{"compound": "Sc2IrPd", "space_group": "Fm-3m, no. 225", "method": "r²SCAN", "E_form [eV per atom]": -1.0}
{"compound": "Mo2CCl2", "space_group": "P-3m1, no. 164", "method": "HSE06", "computed smallest valence-to-conduction band separation at the same k-point [eV]": 1.48}
{"compound": "CaC2-type yttrium dicarbide", "system": "compare: mixture", "method": "LDA", "computed LDA band gap [eV]": 0.00, "experiment": "band gap = 0 eV (CaC2 type (C11a), body-centred tetragonal, a metal, no gap)"}
{"compound": "double perovskite LiBa2ReO6", "space_group": "Fm-3m", "method": "r²SCAN+rVV10", "E_form [eV per atom]": -2.7}
{"compound": "Cs2CaSiTe4", "space_group": "I-42m, no. 121", "method": "r²SCAN+rVV10", "magnetic moment [μB/atom]": 0.0}
{"compound": "lithium potassium molybdate", "space_group": "Cc, no. 9", "method": "DD-r²SCANH with spin-orbit coupling", "computed E_gap [eV]": 8.3}
{"compound": "tetragonal lead tungstate", "method": "r²SCAN with spin-orbit coupling", "VBM spin splitting (r2SCAN) [meV]": 0.000, "r2SCAN-calculated Rashba SOC parameter α of the VB edge [eV Å]": 0.00, "CBM spin splitting (r2SCAN) [meV]": 0.000, "Rashba coupling strength αR at the bottom of the conduction band in r2SCAN [eV Å]": 0.00, "valley splitting at the valence band maximum (r2SCAN) [meV]": 0.000}
{"compound": "LiCaVO4", "space_group": "Cmcm, no. 63", "method": "r²SCAN", "magnetic moment [μB/atom]": 0.0}
{"compound": "K2IrTlH6", "space_group": "Fm-3m, no. 225", "method": "G0W0 from r²SCAN (with r²SCAN's spin-orbit coupling added)", "computed lowest direct G₀W₀ quasiparticle gap including SOC [eV]": 2.71, "computed G0W0+SOC direct–fundamental gap difference [eV]": 0.00}
{"compound": "LiAgAs2Te4", "space_group": "C2/m, no. 12", "method": "r²SCAN+rVV10", "remark": "without LO-TO splitting", "maximum zone-center phonon frequency (no LO-TO splitting) [cm^-1]": 265}
{"compound": "KMo4S8", "space_group": "P-1, no. 2", "method": "r²SCAN+rVV10", "E_form [eV per atom]": -1.0}
{"compound": "LiCa", "space_group": "Pm-3m, no. 221", "method": "LDA", "E_form [eV per atom]": 0.0}
{"compound": "BaSrAs2", "space_group": "P63/mmc, no. 194", "method": "DD-r²SCANH with spin-orbit coupling", "lowest direct band-to-band transition energy minus band gap in DD-r2SCANH [eV]": 0.00}
{"compound": "HgIn2Se4", "space_group": "I-4", "method": "r²SCAN", "heavier-carrier mean m* [m_e]": 0.74}
{"compound": "KGe5As5P2", "space_group": "C2/m, no. 12", "method": "HSE06", "computed E_gap [eV]": 1.3}
{"compound": "K2NiSe2", "space_group": "Immm, no. 71", "method": "HSE06", "computed E_gap [eV]": 2.0}
{"compound": "SrAsBr", "space_group": "P4mm, no. 99", "method": "r²SCAN+rVV10", "magnetic moment [μB/atom]": 0.0}
{"compound": "Li2ZnMo2N4", "space_group": "P31m, no. 157", "method": "r²SCAN", "ρ_calc [g/cc]": 6.09, "formation energy ΔEcp relative to the most competing phases [meV/atom]": 143, "E_coh [eV per atom]": 4.38}
{"compound": "Na2InBr3", "space_group": "P4/nmm", "method": "HSE06", "computed E_gap [eV]": 2.8}
{"compound": "CuNbF6", "space_group": "R-3", "method": "r²SCAN+D4", "atomic volume [Å³/atom]": 13}
{"compound": "Rb2Cd(CO3)2", "space_group": "R-3m, no. 166", "method": "r²SCAN", "static dielectric constant": 7}
{"compound": "PbFCl-type calcium hydride chloride", "method": "r²SCAN+rVV10", "magnetic moment [μB/atom]": 0.0}
{"compound": "2H-LiTaSe2", "system": "temperature: 300", "method": "Boltzmann equation in PBEsol", "average lattice thermal conductivity at 300 K (PBEsol) [W/mK]": 3.99}
{"compound": "LuFe2Ge2", "space_group": "I4/mmm", "method": "r²SCAN", "atomic volume [Å³/atom]": 16}